Calculated properties

r²SCAN run on Pd₈Au(1 0 0) slab in I4/mmm, No. 139, 4.1 Å film finished: workfunction = 4.53 eV
r²SCAN+rVV10 run on RuNi₅(0 1 0) slab in Pmmn, No. 59, 7.5 Å film finished: workfunction = 4.54 eV
GGA-PBEsol run on Mg₃HfAu₄(1 1 0) slab in P4/mmm, No. 123, 11.4 Å film finished: workfunction = 4.12 eV
HSE06 run on TiVAl₂(1 1 0) slab in P4/mmm, No. 123, 7.7 Å film finished: workfunction = 4.18 eV
GGA-PBEsol run on Nb4InTe4Se4 in F-43m, (001) surface, 16.5 Å film finished: workfunction = 4.89 eV
LDA run on MgRh₂Si(1 1 0) slab in Fm3̄m, No. 225, 6.3 Å film finished: workfunction = 4.53 eV
HSE06 run on CrZn₄, slab model of the (110) surface, about 13 Å thick ({210} on the underlying cubic axes), with Ag for the outermost Zn finished: workfunction = 4.13 eV
HSE06 run on Ca₂AgCu₂(0 1 0) slab in C2/c, No. 15, 11.1 Å film finished: workfunction = 3.09 eV
LDA run on YRh₂Sn(1 0 0) slab in I4/mmm, No. 139, 11.1 Å film finished: workfunction = 3.90 eV
HSE12 run on Ir₂CoNi, slab model of the (100) surface, about 7 Å thick (remark: doubtful) finished: workfunction = 4.82 eV
r²SCAN run on Pd₂AuIn₂, slab model of the (100) surface, about 11 Å thick (on the ordered crystal's own axes) finished: workfunction = 4.21 eV
HSE06 run on Y₂Pt₃Cu(101̄0) slab in P6₃/mmc, No. 194, 14.1 Å film finished: workfunction = 3.36 eV
GGA-PBEsol run on Ta5Fe in P4/mmm, (101) surface, 6.0 Å film finished: workfunction = 3.74 eV
GGA-PBEsol run on La₄Bi₂AsN₂(0 1 0) slab in C2/m, No. 12, 4.2 Å film finished: workfunction = 2.59 eV
GGA-PBEsol run on CdZn₂Se₃, neutral missing cadmium atom in a sheet, 36-atom cell (remark: doubtful) finished: workfunction = 5.96 eV
r²SCAN run on KRh₂P₂(1 0 1) slab in I4/mmm, No. 139, 7.4 Å film finished: workfunction = 4.47 eV